Simulation summary

Crystal & Symmetry & Case & Method & Remark & Result \\
\hline
Bi$_{2}$PdZr$_{6}$ & P31m & cadmium-on-bismuth substitution, 1/6 substitution & PBEsol & - & average DOS within approximately ±0.4 eV of the Fermi level 0.890 states/eV per atom \\
VMo$_{3}$S$_{4}$Te$_{4}$ & Pm & iodine-on-tellurium substitution (site 3 of 4), 1/8 substitution & r2SCAN+D3(BJ) & - & substitution energy E$_{sub}$ 0.72 eV \\
PdPtZrMg & F$\bar{4}$3m & - & OFR2 & - & average DOS within approximately ±0.4 eV of the Fermi level 0.599 states/eV per atom \\
Al$_{3}$NiNb$_{2}$ & P6$_{3}$/mmc & (10$\bar{1}$0) slab, 4.4 Å thick & HSE06 & - & average DOS within approximately ±0.2 eV of the Fermi level 0.560 states/eV per atom \\
Sc5Co4Cu & P4/mmm & (110) surface, 6.5 Å film & r²SCAN & - & surface energy γ 1.84 J m-2 \\
YWC2 & Pnma & (110) surface, 4.3 Å film & r²SCAN & - & ⟨d$_{NN}$⟩ 2.046 Å; separation of the film's two opposite outermost atomic planes 4.177 Å; shortest interatomic distance 1.856 Å \\
Sn$_{3}$TiS$_{8}$ & P$\bar{3}$m1 & nitrogen-on-sulfur substitution (site 3 of 4), 1/24 substitution & rev-vdW-DF2 & - & substitution energy E$_{sub}$ 2.81 eV \\
CoAlMn$_{2}$C$_{4}$ & C2 & - & HSE06 & - & magnetization M 0.75 Bohr magnetons per atom \\
Pt$_{2}$RuO$_{6}$ & P$\bar{3}$1m & - & PBEsol+DMFT & - & calculated bandgap energy 0.57 eV \\
ReMoS$_{3}$Se & P2/m & 2D form, 3L & HSE06+D3(BJ) & doubtful & work function Φ 4.70 eV \\
Zn$_{3}$Co$_{2}$Sc$_{3}$ & P$\bar{6}$2m & neutral interstitial zinc, simulation box of 24 atoms & PBEsol & - & average DOS within approximately ±0.4 eV of the Fermi level 0.765 states/eV per atom \\
AgAuScY & P4mm & - & TM & - & average DOS within approximately ±0.2 eV of the Fermi level 0.746 states/eV per atom; average Fermi velocity 4.329 10⁵ m/s \\
ScInGaN3 & Cm & - & mTASK & - & calculated maximum bandgap in the neighbourhood of the Fermi energy 2.327 eV; calculated energy separation between the highest filled and lowest empty states 2.327 eV \\
PdPtLa$_{2}$P$_{2}$ & P$\bar{6}$m2 & selenium-on-phosphorus substitution (next to 3 Pd), 1/8 substitution & PBEsol & - & average DOS within approximately ±0.4 eV of the Fermi level 0.497 states/eV per atom \\
NiCrN$_{2}$ & I$\bar{4}$2d & neutral nitrogen-site vacancy, supercell size: 32 atoms, reference: pure elements & AM05 & doubtful: it includes the strain energy of another functional's geometry & E$_{form}$ 2.10 eV \\
Ca2SnTe3 & C2/m & Pb substituting for Sn, 1 in 5 & GW (G0W0@r2SCAN) & - & calculated maximum bandgap in the neighbourhood of the Fermi energy 1.745 eV; calculated energy separation between the highest filled and lowest empty states 1.745 eV \\